First-principles data

* (100)-oriented ordered Ba0.5Sr0.5WO4 surface (I-4m2), 3.9 Å film: vdW-DF3-opt1 (remark: doubtful: it includes the strain energy of another functional's geometry) surface energy per unit area 0.42 J/m2
* Ba2Ir3O9 (I23), H_O (site 2 of 2), 1 in 18: mBEEF mean density of states in a window of roughly ±0.4 eV centred on E_F 0.465 states/eV per atom
* (11-20)-oriented LuBiO2 surface (R-3m), 3.4 Å film: vdW-DF-cx mean density of states in a window of roughly ±0.2 eV centred on E_F 0.332 states/eV per atom
* CaLaSi2 (Cmcm), (001) surface, 6.6 Å film: BLYP mean density of states in a window of roughly ±0.2 eV centred on E_F 0.413 states/eV per atom
* NaBeP (P6_3/mmc), neutral P_Be, 54-atom cell, from the pure elements: GGA-PBEsol (remark: doubtful) formation enthalpy 1.82 eV
* Ca4Pt3Ag (R-3m): MACE-MPA-0 (machine-learned potential) elastic stiffness coefficient c44 21.82 GPa, Poisson's ratio (Voigt–Reuss–Hill average) 0.326, isotropic aggregate V_P 3.440 km s⁻¹, transverse elastic wave velocity in the polycrystal 1.750 km s⁻¹, θ_D from elastic constants 208.2 K
* (001)-oriented NbRh surface (P2/m), 11.3 Å film: HSE03 workfunction 4.31 eV
* SnSi4C (Cm), neutral Va_C (next to 4 Si), 36-atom cell, from the pure elements: GGA-PBEsol formation enthalpy 0.09 eV
* (110)-oriented CoNiCuAl surface (F-43m), 7.9 Å film: GGA-PBEsol mean nearest-neighbor separation 2.416 Å, geometric slab thickness excluding atomic radii 6.249 Å, closest atom–atom distance 2.405 Å
* (110)-oriented Ta2MnFe surface (P4/mmm), 4.3 Å film: PBEsol+SOC (remark: doubtful: it includes the strain energy of another functional's geometry) surface energy per unit area 2.77 J/m2
* (100)-oriented RuPdGeSi surface (Pmn2_1), 9.4 Å film: rev-vdW-DF2 computed energy band gap 0.00 eV
* ordered Sn0.25Ge0.75Se0.125Te0.875 (P1): GGA-PBEsol computed maximum gap around the Fermi energy 0.333 eV, computed E_LUMO − E_HOMO 0.333 eV